* orthorhombic NiGe in Pnma, (001) surface, 8.8 Å film: DFT (r2SCAN) density of states within about 0.2 eV of the Fermi level 0.439 states/eV per atom
* GaAl2As3 in P3m1: DFT (PBEsol) formation energy -0.39 eV per atom
* CuSn4AuBi4 in C2, (100) surface, 13.2 Å film: DFT (PBE) density of states within about 0.2 eV of the Fermi level 0.453 states/eV per atom
* Si2CGe (11-20) in R3m, 8.4 Å film: DFT (r2SCAN) work function 4.50 eV
* PdNiGe2 (100) in Pmn21, 5.3 Å film: DFT (PBEsol) density of states within about 0.2 eV of the Fermi level 0.461 states/eV per atom
* Mg4InSb (11-20) in R-3m, 9.5 Å film: DFT (PBEsol) work function 3.64 eV
* L11 NiCu (10-10), 5.7 Å film: DFT (PBEsol) mean distance to the nearest neighbour 2.409 Å, distance between the film's outermost nuclei 4.792 Å, shortest distance between two atoms 2.351 Å
* TiTaO4 in I-4m2: DFT (PBE) magnetic moment 0.13 μB per atom
* ordered In0.75Ga0.25Te in P-1: DFT (PBEsol) formation energy -0.27 eV per atom
* ordered CdS0.25Se0.75 (010) in Cm, 10.6 Å film: revPBE+D3(BJ) ionization energy 5.75 eV
* ordered TiSe0.5S0.5 in Imm2, lead substituting for titanium (Pb_Ti), 1 in 16: DFT (PBE) lattice constant a 3.390 Å, lattice constant b 6.752 Å, lattice constant c 5.870 Å, mean distance from the doped site to its 6 nearest neighbours 2.787 Å, change in volume per atom 4.522 %
* Zr3CP in R3c: DFT (PBE) formation energy -0.83 eV per atom